1. hexagonal Mg<sub>2</sub>Ge (P-62m), (10-10) face, 12.3 Å film: rVV10 work function 3.8 eV
2. tetragonal HfPdNi (I4mm), (110) face, 9.3 Å film: LDA near-Fermi-level density of states (DOS, window half-width ≈ 0.2 eV) 0.674 states/eV per atom
3. monoclinic VAu (P2<sub>1</sub>/m), (010) face, 6.9 Å film: HSEsol+SOC (remark: doubtful: it includes the strain energy of another functional's geometry) γ<sub>surf</sub> 1.6 J/m2
4. monoclinic InTe (C2/m), v<sub>Te</sub><sup>0</sup> (site 2 of 3), 36-atom cell, In-rich: r2SCAN+D4 (remark: doubtful: it includes the strain energy of another functional's geometry) E<sub>f</sub> 1.3 eV